{"formula": "Hg₂ZnTe₃", "sg": "I-4m2", "case": "P substituting for Te (next to 4 Hg), 1-in-15 replacement", "xc": "r2SCAN+D4+SOC", "remark": "doubtful: it includes the strain energy of another functional's geometry", "ΔE_sub [eV]": 0.9}
{"formula": "NbMo₃Se₄Te₄", "sg": "P3m1", "case": "Cr substituting for Mo (next to 6 Se), 1-in-9 replacement", "xc": "LDA", "remark": "doubtful: it includes the strain energy of another functional's geometry", "ΔE_sub [eV]": 1.3}
{"formula": "Hf₃InN₂", "sg": "P6₃/mmc", "case": "Si substituting for In, 1-in-6 replacement", "xc": "GGA-PBEsol", "ΔE_sub [eV]": -0.3}
{"formula": "Hf₂PdSi₂", "sg": "Immm", "case": "As substituting for Si, 1-in-16 replacement", "xc": "r2SCAN+SOC", "ΔE_sub [eV]": 0.2}
{"formula": "Sb₂AsS₂", "sg": "C2/m", "case": "Ga substituting for Sb (3-fold site), 1-in-12 replacement", "xc": "optB88-vdW", "remark": "doubtful: it includes the strain energy of another functional's geometry", "ΔE_sub [eV]": 0.1}
{"formula": "Ti₂TaW₂N₅", "sg": "P3m1", "case": "S substituting for N (next to 3 Ta and 3 Ti), 1-in-20 replacement", "xc": "SG4", "remark": "doubtful: it includes the strain energy of another functional's geometry", "ΔE_sub [eV]": 2.1}
{"formula": "Pt₄Pd₃Al", "sg": "C2/m", "case": "Cd substituting for Al, 1-in-4 replacement", "xc": "HSE06", "ΔE_sub [eV]": 2.3}
{"formula": "2H-niobium disulfide", "case": "Ge substituting for Nb, 1-in-8 replacement", "xc": "rVV10", "ΔE_sub [eV]": 4.1}
{"formula": "MnFe₂Cd", "sg": "P4/mmm", "case": "Mo substituting for Mn, 1-in-8 replacement", "xc": "r²SCAN", "ΔE_sub [eV]": 1.1}
{"formula": "IrAsTe", "sg": "P2₁3", "case": "Sb substituting for As, 1-in-8 replacement", "xc": "SevenNet-0 (machine-learned potential)", "ΔE_sub [eV]": 0.2}
{"formula": "IrNiSi", "sg": "F-43m", "case": "Zn substituting for Si, 1-in-8 replacement", "xc": "GGA-PBEsol", "remark": "doubtful", "ΔE_sub [eV]": 2.9}
{"formula": "Ca₂AlO₄", "sg": "I4/mmm", "case": "Si substituting for Al, 1-in-5 replacement", "xc": "r2SCAN+SOC", "ΔE_sub [eV]": -1.9}